Y2ScTl9 (space group P-3m1) was studied in LDA (remark: doubtful: it includes the strain energy of another functional's geometry), where its enthalpy of formation equals -0.30 eV atom⁻¹.

Within PBE, an atomically thin sheet of Nb1 S4 Sn1 (space group No. 10) (1 layer) (remark: doubtful: it includes the strain energy of another functional's geometry) is found to have an enthalpy of formation of -0.58 eV atom⁻¹.